{"compound": "NbBiRa₂O₆", "space_group": "R3̄", "method": "r2SCAN meta-GGA", "gap slope with pressure [meV/GPa]": -25.1, "theoretical gap slope with log volume [eV]": 3.33, "theoretical least direct gap slope with log volume [eV]": 3.29, "hydrostatic bulk modulus [GPa]": 133}
{"compound": "Pd₂RuLa₃", "space_group": "P4/mmm", "method": "r2SCAN meta-GGA", "field gradient Vzz (Ru) [×10²¹ V/m²]": 2.14, "field gradient's asymmetry (Ru)": 0.00, "quadrupole coupling size (Ru) [MHz]": 23.8, "highest NQR line (Ru) [MHz]": 7.15}
{"compound": "Zn₄Ca₂Ge₃Si", "space_group": "P4̄m2", "method": "r2SCAN meta-GGA", "plasma frequency [eV]": 5.02, "rms Fermi velocity [×10⁵ m/s]": 10.1, "resistivity times mean free path [×10⁻¹⁶ Ω m²]": 21.8, "lowest plasma frequency [eV]": 1.63, "highest plasma frequency [eV]": 6.04, "resistivity times mean free path along best axis [×10⁻¹⁶ Ω m²]": 15.5}
{"compound": "Ba6Re2ON6", "space_group": "R-3", "method": "r2SCAN meta-GGA", "elastic constant (C15) [GPa]": 0.1}